First-principles data

[transition-state theory on r2SCAN+rVV10] methylated amorphous SiO₂ with 2.8 × 10¹⁴ Si-CH₃/cm² and 1.4 × 10¹⁴ OH/cm² (SiOCH model), reaction O-H* + Ru(PhEt)(Et-chd) → O-Ru(PhEt)(Et-chd·H)* (Ru(PhEt)(Et-chd) = (1-ethyl-1,4-cyclohexadiene)(ethylbenzene)ruthenium) at a full inhibitor layer of (dimethylamino)trimethylsilane (bound by SiMe3(NMe2) + H* → SiC3H9* + C2H7N; 0.7 per nm²), 1.45 nm² surface unit cell, gas-phase pressure of 10 Pa (remark: not checked against measurements; a spectator ligand has slipped on or left its metal; crowded by its periodic images; one patch of a glass that a learned potential made; the slab may have a lower form; with estimated vibrations): Arrhenius activation energy of the reaction from the adsorbed state (250 °C) = 2.13 eV, log10 of the prefactor of the reaction from the adsorbed state in s⁻¹ (250 °C) = 12.6, log10 of the rate constant of the reaction from the adsorbed state in s⁻¹ (250 °C) = -7.9, log10 of the forward rate per site in s⁻¹, ignoring the reverse reaction (250 °C) = -16.3